4H-SiC (P63mc) with Ga on 6.25% of the Si sites (3.0×10²¹ cm⁻³), periodic array of neutral dopants, site beside 4 C (hexagonal), at the undoped r2SCAN lattice, site symmetry 3m, no spin-orbit coupling | DFT-r2SCAN (remark: not checked against measurements; another form is close in energy, and other methods may prefer it; its carriers are neither clearly free nor bound; the valence band edge is ill-defined) | energy shift upon doping of the lowest component of the split valence band maximum -0.337 eV | spectral weight w of the lowest-lying state split from the VB edge 32 % | dopant-induced energy shift of the second-lowest-lying state split from the valence-band edge 0.335 eV | spectral weight of the second-lowest VBM-derived level 64 %
Ti-doped t-ZrO2 (P42/nmc, 6.25% Ti on cation sites), on a (001) polar-phase template at -3% epitaxial strain, in its own energetically favored orientation, one Zr30Ti2O64 quasirandom configuration | r²SCAN+rVV10 (remark: this method missed its lab check) | energy relative to the polar orthorhombic Pca2_1 film -13.1 meV per formula unit
H-terminated 4H-SiC(000-1) (except at the reaction site), reaction CH3* + H* → CH2* + H2(g) (elimination from an adsorbed fragment; the group's H leaves with the other site's H) at two neighbouring top atoms (C-CH3 and C-H), lateral cell size 0.98 nm² | HSE06-D3(BJ)//r²SCAN+rVV10 (remark: not checked against measurements) | activation energy 4.30 eV | reverse barrier height measured from the adsorbed product state 0.18 eV
gas-phase reaction Ta((CH3)3CN)(N(CH3)2)3 → TaH((CH3)3CN)(N(CH3)2)2 + CH3NCH2 | ωB97M-V//PBE0-D3(BJ) (remark: not checked against measurements) | 298 K enthalpy of reaction 182.6 kJ/mol